Calculated properties

ordered Mg0.5Hg0.5O [R-3m, #166], at 8 GPa
functional: HSEsol
calculated minimum vertical band gap: 3.426 eV

Pb2RbCsBr6 [Pmn21, #31]
functional: HSE
calculated minimum vertical band gap: 3.779 eV

SnCaP2O8 [C2/m, #12]
functional: DD-RSH-CAM
calculated minimum vertical band gap: 8.329 eV

CsRbHOCl [P1], +0.75% biaxial strain in the (001) plane
functional: evGW0@r²SCAN
calculated minimum vertical band gap: 6.087 eV

YAgSe2 [P2/m]
functional: RS-DDH
calculated minimum vertical band gap: 2.560 eV

ZnCd2Mg2Te5 [R3m, #160], +3.38% shear strain between [0001] and [1-100]
functional: HSE12
calculated minimum vertical band gap: 2.302 eV

InPS3Se [P1], +1.5% uniaxial strain along [001]
functional: HISS
calculated minimum vertical band gap: 3.759 eV

HP-Bi2O3, +1.6% biaxial strain in the (10-10) plane, other dimensions held
functional: HSE
calculated minimum vertical band gap: 2.784 eV
energy difference ΔE with respect to the unstrained lattice: 1.783 meV per atom
average in-plane normal stress (+ tensile, − compressive): 1.057 GPa
experiment: unstrained Bi2O3 (β, tetragonal, P-421c): band gap = 2.58 eV